Calculated properties

With r2SCAN meta-GGA, we obtain for Zr4Al3C6(0001) (#194) (terminated by Al over C and, on the other side, terminated by AlC over Al) an avg. surface energy γ_s of 1.82 J/m2 and a mean surface stress (f_xx + f_yy)/2 (tension positive) of 2.6 N/m. With r2SCAN meta-GGA, we obtain for the (111) surface of SrCa5O6 (C2/m) (ending in SrCaO2 over Ca2O2 and, on the other side, ending in Ca2O2 over Ca2O2) an avg. surface energy γ_s of 1.17 J/m2, an energy of occupied surface states above the valence band maximum of 0.20 eV, an energy of the lowest unoccupied surface state below the CBM of 0.91 eV and a mean surface stress (f_xx + f_yy)/2 (tension positive) of 0.8 N/m. In experiments on Si3N4 (phase not stated), the mean surface energy is 1.8 J/m² (powder, clean, not oxidised). With r2SCAN meta-GGA, we obtain for alpha-Si3N4(0001) (terminated by 3 N over 3 Si and, on the other side, terminated by 3 N over Si3N) an avg. surface energy γ_s of 2.74 J/m2, an energy of occupied surface states above the valence band maximum of 0.43 eV, an energy of the lowest unoccupied surface state below the CBM of 1.70 eV and a mean surface stress (f_xx + f_yy)/2 (tension positive) of -0.5 N/m. Calculations on the (001) surface of Ca2Pt4P3 (I-4m2) (ending in half a plane of Ca over Pt and, on the other side, ending in half a plane of Ca over P) with r2SCAN meta-GGA yield an avg. surface energy γ_s of 1.22 J/m2 and a mean surface stress (f_xx + f_yy)/2 (tension positive) of 1.1 N/m. With r2SCAN meta-GGA, we obtain for NpAu2Si2(101) (#139) (terminated by Np over Au and, on the other side, terminated by Au over Si) an avg. surface energy γ_s of 1.24 J/m2 and a mean surface stress (f_xx + f_yy)/2 (tension positive) of 1.1 N/m. Calculations on YPd2Al(10-11) (#194) (terminated by Al over Y and, on the other side, terminated by Y over Pd) with r2SCAN meta-GGA yield an avg. surface energy γ_s of 1.56 J/m2 and a mean surface stress (f_xx + f_yy)/2 (tension positive) of 0.9 N/m. Calculations on AgCuAl2S4(001) (#121) (terminated by Ag (out of AgCu) over 2 S and, on the other side, terminated by Cu (out of AgCu) over 2 S) with r2SCAN meta-GGA yield an avg. surface energy γ_s of 0.46 J/m2 and a mean surface stress (f_xx + f_yy)/2 (tension positive) of -0.3 N/m. Calculations on ferroelectric BaAl2O4(0001) (terminated by 4 Al over 3 O and, on the other side, terminated by Ba3O3 over BaO) with r2SCAN meta-GGA yield an avg. surface energy γ_s of 1.20 J/m2, an energy of occupied surface states above the valence band maximum of 0.69 eV and a mean surface stress (f_xx + f_yy)/2 (tension positive) of -0.1 N/m.